According to DFT (LDA), BaInO3 (Pm-3m, no. 221) has a formation energy of -2.15 eV per atom.
According to TM, InCdBi (Pnma, no. 62) (remark: doubtful: it includes the strain energy of another functional's geometry) has a formation energy of 0.07 eV per atom.
At the MACE-MPA-0 (machine-learned potential) level, HfV2NiSi4 (Pm, no. 6) shows a formation energy of -0.45 eV per atom.
At the AM05 level, Ba2PbAsBi (Cmc21) (remark: doubtful: it includes the strain energy of another functional's geometry) shows a formation energy of -0.74 eV per atom.
According to vdW-DF-C09, Sr2CdO3 (I4/mmm, no. 139) has a formation energy of -2.61 eV per atom.
According to DFT (r2SCAN), V7Ga2O6 (C2/m, no. 12) (remark: doubtful: a missing or small moment may come from starting with too little spin, or none) has a formation energy of -1.72 eV per atom.
According to DFT (PBEsol), RePt3O6 (Cmmm) has a formation energy of -0.49 eV per atom.
At the optPBE-vdW level, CoBi2O6 (P-31m, no. 162) shows a formation energy of -0.88 eV per atom.
According to rVV10, C11H20N2Te3 (P1, no. 1) has a formation energy of -0.03 eV per atom.
At the vdW-DF2 level, Al2B3N3Sb2 (R3m, no. 160) shows a formation energy of 0.08 eV per atom.
At the hybrid DFT (HSE06) level, HfSn2NbS8 (C2/m, no. 12) (remark: doubtful: it includes the strain energy of another functional's geometry) shows a formation energy of -0.83 eV per atom.
According to DFT (PBEsol), Hf4MoGa (P4/mcc) has a formation energy of -0.17 eV per atom.
At the optB88-vdW level, Au2HgSnS2Te2 (Fmm2, no. 42) (remark: doubtful: it includes the strain energy of another functional's geometry) shows a formation energy of -0.06 eV per atom.
According to DFT (LDA), iron germanium telluride (P63/mmc, no. 194) (remark: doubtful: it includes the strain energy of another functional's geometry) has a formation energy of -0.07 eV per atom.
According to DFT (LDA), MoCo5 (Cmmm) (remark: doubtful: it includes the strain energy of another functional's geometry) has a formation energy of 0.03 eV per atom.
At the mBEEF level, TiVSi (P4/nmm, no. 129) shows a formation energy of -0.66 eV per atom.
At the DFT (PBEsol) level, HfCuSi (P63/mmc, no. 194) shows a formation energy of -0.61 eV per atom.
At the WC level, Cs3RuO4 (I4/mmm, no. 139) (remark: doubtful: it includes the strain energy of another functional's geometry) shows a formation energy of -1.27 eV per atom.
According to DFT (PBEsol), ScSiGe (Cmcm, no. 63) has a formation energy of -0.52 eV per atom.
At the r²SCAN+rVV10 level, Ni2Cu2Zn (R-3m) shows a formation energy of 0.01 eV per atom.
At the rSCAN level, rhombohedral Lu6MoO12 (R-3) (remark: doubtful: it includes the strain energy of another functional's geometry) shows a formation energy of -3.58 eV per atom.
At the DFT (PBEsol) level, IrCo5 (P-62m, no. 189) shows a formation energy of 0.01 eV per atom.
According to PET-OMat-S (machine-learned potential), GdYP2 (R-3m, no. 166) has a formation energy of -1.64 eV per atom.
At the SCAN level, Sn3GeSi2 (C2221) shows a formation energy of 0.15 eV per atom.
According to DFT (r2SCAN), PbCuSeF (P4/nmm) has a formation energy of -1.18 eV per atom.
At the DFT (PBEsol) level, Cd3Zn2Se3Te2 (Cm, no. 8) shows a formation energy of -0.50 eV per atom.
According to DFT (r2SCAN), PbSnMgSe3 (Imm2, no. 44) has a formation energy of -0.80 eV per atom.
At the OFR2 level, AlB2N2Sb (P3m1, no. 156) (remark: doubtful: it includes the strain energy of another functional's geometry) shows a formation energy of -0.06 eV per atom.
At the r²SCAN+SOC level, Sc2PdCu (Fm-3m) shows a formation energy of -0.61 eV per atom.
At the OFR2 level, MgPd2Ag (Fm-3m, no. 225) shows a formation energy of -0.40 eV per atom.
According to DFT (PBEsol), NbPd2 (Immm, no. 71) has a formation energy of -0.46 eV per atom.
At the hybrid DFT (HSE06) level, Ba2Cu3Se2Te2 (I4/mmm, no. 139) (remark: doubtful: it includes the strain energy of another functional's geometry) shows a formation energy of -0.86 eV per atom.